Calculated properties

Compound & Symmetry & System & Method & Remark & Result \\
\hline
Pd$_{3}$Bi$_{2}$S$_{2}$ & I2$_{1}$3, no. 199 & neutral palladium vacancy, 28-atom cell & r2SCAN+rVV10 & - & D(E) averaged from about 0.4 eV below to about 0.4 eV above E$_{F}$ 0.289 states/eV per atom \\
MnCoPtGa & F-43m, no. 216 & - & rev-vdW-DF2 & - & magnetization M 1.25 μB per atom \\
Ba4In2Te3Se5 & P1 & - & HSE & - & calculated band gap 0.00 eV \\
ordered W$_{0.5}$Mo$_{0.5}$S$_{0.5}$Se$_{1.5}$ & Pm, no. 6 & - & r2SCAN+D3(BJ) & - & cell volume per atom 19.9 Å3/atom \\
BaScCuSe$_{3}$ & P2$_{1}$/m, no. 11 & bromine incorporated on the selenium sublattice (next to 1 Cu and 2 Sc), 1 in 12 & HISS & doubtful & total magnetic moment per cell 0.500 Bohr magnetons; maximum local spin moment 0.111 Bohr magnetons \\
ZrB$_{2}$ & P-3m1, no. 164 & palladium incorporated on the zirconium sublattice, 1 in 18 & HSE & - & D(E) averaged from about 0.4 eV below to about 0.4 eV above E$_{F}$ 0.132 states/eV per atom \\
CaCu$_{4}$In$_{8}$ & C2/m, no. 12 & neutral copper antisite on the indium site (10-fold site), 26-atom cell & HSE & - & D(E) averaged from about 0.4 eV below to about 0.4 eV above E$_{F}$ 0.278 states/eV per atom \\
Ge$_{2}$Te$_{3}$ & R-3m, no. 166 & (11-20) surface plane, 6.1 Å film & DFT-LDA & - & D(E) averaged from about 0.2 eV below to about 0.2 eV above E$_{F}$ 0.428 states/eV per atom \\
Mg$_{5}$AgIn$_{4}$ & P4/mmm, no. 123 & - & r²SCAN & doubtful & D(E) averaged from about 0.4 eV below to about 0.4 eV above E$_{F}$ 0.317 states/eV per atom \\
Ag$_{2}$MnSnS$_{4}$ & I-42m, no. 121 & aluminum incorporated on the tin sublattice, 1 in 4 & GGA-PBEsol & - & unit-cell parameter a 5.513 Å; unit-cell edge length c 11.59 Å; average of the 4 shortest interatomic distances from the doping site 2.276 Å; ΔV$_{atom}$/V$_{atom}$ -2.295 % \\
Ti2Mn2IrCoGe2 & P-4m2 & Fe substituting for Co, 1 in 4 & r²SCAN & - & substitution energy 0.41 eV \\
ordered MoS$_{0.5}$SeTe$_{0.5}$ & C2/m, no. 12 & sheet, 1 layer & HSE06+D3 & - & mean nearest-neighbour distance 2.480 Å; thickness excluding van der Waals radii 3.572 Å; unit-cell parameter a 3.286 Å; lattice parameter b 5.672 Å \\
PdAg2 & Pnma & neutral Ag vacancy (site 1 of 2), 36-atom cell, Pd-rich & r²SCAN & - & E$_{f}$ 1.00 eV \\
Hf3Ta2C5 & C2/m & neutral C vacancy (site 2 of 3), 30-atom cell & MS1 & - & D(E) averaged from about 0.4 eV below to about 0.4 eV above E$_{F}$ 0.235 states/eV per atom \\
Y$_{3}$PdZn$_{2}$ & P4/mmm, no. 123 & (110) surface plane, 5.0 Å film & SG4 & - & D(E) averaged from about 0.2 eV below to about 0.2 eV above E$_{F}$ 1.204 states/eV per atom \\
CaC$_{4}$O$_{4}$ & I4$_{1}$/amd, no. 141 & neutral carbon vacancy (3-fold site), 36-atom cell & vdW-DF & - & total magnetic moment per cell 2 Bohr magnetons; maximum local spin moment 1.200 Bohr magnetons \\